Calculated properties

At the GLLB-SC level, cubic perovskite BaO3Ti (under biaxial strain of -3% in the (110) plane) shows a directional harmonic mean hole mass ⟨1/mh*⟩⁻¹ of 0.711 m0.